First-principles data

Crystal	Symmetry	Theory	Remark	Formation enthalpy [eV per atom]
SnIn2Se4	R-3m, rhombohedral	DFT (LDA)	-	-0.47
ordered ZrS1.25Te0.75	P3m1, trigonal	DFT (LDA)	doubtful: it includes the strain energy of another functional's geometry	-1.42